[DFT (r2SCAN)] Ta (tantalum metal) (No. 136), vacancy-trapped hydrogen, the lowest of the inequivalent Ta sites, H next to 4 Ta: smallest ħω of the three localized H modes in a rigid host lattice = 96 meV, H vibrational energy ħω (middle of three modes, frozen host lattice) = 104 meV, highest vibrational mode energy ħω of H (host atoms fixed) = 143 meV